Calculated properties

When Lu substituting for La in La₂Au₃GaAl₄ (C222) (1 in 6) is calculated with DFT (r2SCAN), the a-axis lattice constant is 6.183 Å, the unit-cell parameter b is 6.216 Å, the c-axis length is 10.59 Å, the ⟨d_NN⟩ (dopant site, 16-fold coordination) is 3.362 Å and the change in average atomic volume is -1.467 %.